Calculated properties

When GaNi$_{2}$Y$_{2}$ (Immm) (biaxial ε$_{∥}$ = +1.5%, (001) plane) is calculated with DFT (LDA), the density of states within about 0.2 eV of the Fermi level is 0.665 states/eV per atom, the energy relative to the unstrained cell is 3.873 meV/atom and the mean in-plane stress, positive in tension is 2.428 GPa.

When Ag$_{2}$Rh$_{3}$Sb (P$\bar{3}$m1) is calculated with DFT-PBEsol, the density of states within about 0.2 eV of the Fermi level is 0.880 states/eV per atom, the shear modulus (Hill average) is 51.65 GPa, the Young's modulus (Hill average) is 142.0 GPa, the elastic constant C11 is 298.9 GPa, the elastic constant C12 is 154.4 GPa and the elastic constant C13 is 115.3 GPa.

We ran AM05 on LaPd2Ga (R-3m) and found that its density of states within about 0.2 eV of the Fermi level is 0.546 states/eV per atom and its mean Fermi velocity is 5.380 10⁵ m/s.

We ran DFT-PBEsol on ZnPtSi (P4/nmm) and found that its density of states within about 0.2 eV of the Fermi level is 0.351 states/eV per atom, its Drude plasma energy (mean over directions) is 7.221 eV, its Drude plasma energy (in the basal plane) is 7.752 eV, its Drude plasma energy (along c) is 6.023 eV, its resistivity times mean free path, ρλ (mean over directions) is 9.401 10⁻¹⁶ Ω m² and its resistivity times mean free path, ρλ (in the basal plane) is 8.292 10⁻¹⁶ Ω m².

When TiZrN$_{2}$ (P$\bar{6}$m2) is calculated with DFT (r2SCAN), the density of states within about 0.2 eV of the Fermi level is 0.267 states/eV per atom and the mean Fermi velocity is 4.297 10⁵ m/s.

When CuIn$_{2}$Au$_{2}$Sb (R3m) is calculated with HSE03, the density of states within about 0.2 eV of the Fermi level is 0.323 states/eV per atom.

We ran AM05 on WV3C4 (P-6m2) (on the lattice of WMo3C4) and found that its density of states within about 0.2 eV of the Fermi level is 1.014 states/eV per atom.

When W$_{2}$NbZrGe$_{2}$ (P4mm) (at the lattice parameters of ZrNbV$_{2}$Ge$_{2}$) is calculated with DFT-PBEsol, the density of states within about 0.2 eV of the Fermi level is 0.483 states/eV per atom, the Drude plasma energy (mean over directions) is 4.632 eV, the Drude plasma energy (in the basal plane) is 5.121 eV, the Drude plasma energy (along c) is 3.454 eV, the resistivity times mean free path, ρλ (mean over directions) is 12.87 10⁻¹⁶ Ω m² and the resistivity times mean free path, ρλ (in the basal plane) is 11.09 10⁻¹⁶ Ω m².